DFT results

1. Mg4PbP2As2 (P4/mmm), Mg_Pb^0, 36-atom cell: PBEsol (remark: doubtful) density of electronic states g(E) within roughly 0.4 eV on either side of the Fermi level 0.495 states/eV per atom
2. In2PSb (Cm): PET-MAD-S 1.6 (machine-learned potential) ΘD (elastic) 232.3 K